{"compound": "third TS in the aqueous-phase Sc-O bond cleavage of ScCl2(H2O)-OSc(OH)2(H2O) (a cluster model of Sc2O3) by H2O2 without breaking its O-O bond", "system": "3 further explicit waters, etchant at 1 mol/L, a path on which the metal first binds the new group; at this point: Sc-O forms, Sc-O breaks and H transfer", "method": "ωB97M-V/SMD//B3LYP-D4", "Wiberg bond index of the Sc–O bond to the leaving group": 0.11, "IAO atomic charge at the Sc centre [e]": 1.17, "IAO charge on the leaving O [e]": -0.84, "WBI of the forming Sc–O bond": 0.27}